Calculated properties

[1-100]-tilt symmetric grain boundary on (22-45) in hcp-Zr; r2SCAN meta-GGA (remark: may depend on the cell's size); shortest Zr–Zr interatomic distance: 2.79 Å